Simulation summary

r²SCAN+rVV10 with HSE06 band edges gives Ir(001) on HfO2(001) (baddeleyite structure) an n-SBH of 2.27 eV.

r²SCAN with hybrid band edges predicts that Si with an a-Hf2Nd2O7 overlayer (remark: a learned potential made the glass; this method failed its lab check; 4f levels left out) has an electron injection barrier of 1.567 eV and a hole injection barrier of 2.965 eV.

r²SCAN with HSE06 band edges predicts that Ga2AsP (110) with an YZn3 overlayer (remark: this method failed its lab check) has an n-SBH of 0.91 eV and a p-SBH of 0.89 eV.

r²SCAN+rVV10 with HSE06 band edges gives a HfN (100) contact to BeO (11-20) (remark: this method failed a lab check: a barrier's change between two metals on one substrate) an n-SBH of 4.19 eV and a p-SBH of 5.40 eV.

r²SCAN+rVV10 with HSE06 band edges predicts that a HfIr3 (100) contact to Hg2GeSe4 (001) (remark: this method failed a lab check: a barrier's change between two metals on one substrate) has an n-SBH of 0.64 eV and a p-SBH of 0.48 eV.

r²SCAN with HSE06 band edges predicts that InP (001) with a V3Ir overlayer (remark: this method failed its lab check) has an n-SBH of 0.13 eV and a p-SBH of 1.20 eV.

r²SCAN+rVV10 with HSE06 band edges predicts that a Ti3AlC (110) contact to CdSiAs2 (101) (remark: this method failed a lab check: a barrier's change between two metals on one substrate) has an n-SBH of 0.79 eV and a p-SBH of 0.66 eV.

r²SCAN+rVV10 with HSE06 band edges gives Fm-3m HfC(100) on P63/mmc WSe2(0001) (remark: this method failed a lab check: a barrier's change between two metals on one substrate) an n-SBH of 0.45 eV and a p-SBH of 0.96 eV.